Simulation summary

compound  space group  system  observed  theory  remark  computed band gap [eV]
L21 AlRu$_2$Nb  -  -1.6% uniaxial strain along [001]  -  PBEsol+DMFT  -  0.00
Au$_3$Zr$_2$  P4/nmm  -  -  HSE12s  -  0.00
AlGa$_2$ScN$_4$  P-42m  -2.4% biaxial strain in the (100) plane, other dimensions held  -  HSE06  -  4.12
Sr$_2$SiGeO$_6$  P2$_1$  -  -  HSEsol  -  5.62
AlNiFeTi  F-43m  -  -  PBEsol  -  0.00
Al$_2$InNAs$_2$  P3m1  -1.5% biaxial strain in the (0001) plane, other dimensions held  -  r2SCANh  doubtful: the k-mesh, or the interpolation on it, may be too coarse  0.20
CdAg$_2$GeSe$_2$Te$_2$  Fmm2  -  -  LDA  -  0.00
In$_2$ZnS$_2$Se$_2$  P1  -  -  r2SCAN+SOC  -  1.64
ScHgRbF$_6$  P312  +2.4% uniaxial strain along [11-20], other dimensions held  -  SOGGA11-X  -  7.68
VRb$_3$Se$_4$  I-43m  -  -  DD-r2SCANH  -  3.07
R-niobium(V) oxide  C2/m  -  Nb2O5 (amorphous): band gap = 3.4 eV  rev-vdW-DF2  -  2.12
Mg$_5$SeTe$_4$  I-4m2  -3% biaxial strain in the (001) plane, other dimensions held  -  TASK  -  4.14
AlWO$_4$  C2/m  +2% biaxial strain in the (001) plane, other dimensions held  -  HSE06  -  2.25
Mo$_5$V$_3$  P4/mmm  at 12 GPa  -  r2SCAN+rVV10  -  0.00
TiFeNaS$_4$  Cm  at 2.5 GPa  -  HSE06  doubtful  1.18
PtS (platinum(II) sulfide)  P4$_2$/mmc  +1.5% shear strain between [110] and [001]  unstrained PtS (tetragonal, B17, P42/mmc): optical gap = 0.8 eV (polycrystal)  HSE06  -  1.64